Simulation summary

1. Ru(0001) with no preadsorbed species, band of the rock of CH3 bonded to Ru and Si (mixed with the rock of CH3 bonded to Si; the 3rd highest in wavenumber of 3 such; 3 modes per cell) at the reacting site before the step Cl* + SiMe3* → SiMe3Cl (earlier: SiMe3Cl dissociates at its bond to Cl), slab model with a cell area of 1.0 nm²: rev-vdW-DF2 (remark: such values missed their lab check in r2SCAN+rVV10) harmonic band position averaged over modes with intensities as weights 693 cm^-1
2. gaseous P(NMe2)3, name: tris(dimethylamino)phosphine: r2SCAN-D4//ωB97X-D3(BJ) (remark: not checked against measurements) IP_vert 7.12 eV, adiabatic ionization energy 6.43 eV
3. surface reaction Mo(N(CH$_3$)$_2$)4(ads) → Mo(CH$_3$NCH$_2$)(N(CH$_3$)$_2$)3(ads) + H(ads) on Mo(110) at a preadsorbed Si coverage of 14.3 nm⁻², periodic surface cell of 1.75 square nanometres: rev-vdW-DF2 (remark: this method missed its lab check on clean surfaces' barriers; it binds differently on the clean surface; the clean surface's cell may differ in width) change in transition-state energy from the clean surface, with both energies relative to the gas 2.88 eV
4. dried amorphous SiO$_2$ with strained, exposed Si sites, 1.4 free OH/nm² and adsorbed O$_2$, 0.69 intact molecules per nm²: RPBE-D3//r2SCAN+rVV10 (remark: the same calculation in r2SCAN+rVV10 missed its lab check; one small patch, and a learned potential made the glass; the surface is metastable, as it has a lower form) ΔE$_{ads}$ (negative means binding) -0.12 eV